B3PW91 predicts that Ru3OsTe4Se4 (C2/m) (remark: doubtful: it includes the strain energy of another functional's geometry) has an energy of mixing from OsTeSe and RuTeSe in the P2/m structure of -0.647 meV/atom. vdW-DF-cx gives RuOsTe$_{2}$Se$_{2}$ (No. 5) (remark: doubtful: it includes the strain energy of another functional's geometry) an energy of mixing from OsTeSe and RuTeSe in the P2/m structure of -1.651 meV/atom.